Computed values

| Compound | System | Theory | Remark | Elastic constant C44 [GPa] | Elastic constant C55 [GPa] | Elastic constant C66 [GPa] |
|---|---|---|---|---|---|---|
| polar orthorhombic Hf₀.₅Zr₀.₅O₂ (space group Pca2_1) with 3.12% of the cations replaced by Y and 3.12% by Ta | 0 GPa, Hf₁₅Zr₁₅YTaO₆₄ quasirandom supercell, single configuration, single domain, 1-axis on the long axis, 3-axis on the polarization vector as defined from cubic fluorite | r2SCAN+rVV10 | not checked against measurements | 92 | 93 | 132 |
| polar orthorhombic (Pca21) HfO₂ | single-domain (111) epitaxial film at +2% in-plane biaxial strain, 1 ∥ long axis, 3 ∥ polarization defined relative to the fluorite phase | PBEsol | not checked against measurements | 85 | 73 | 117 |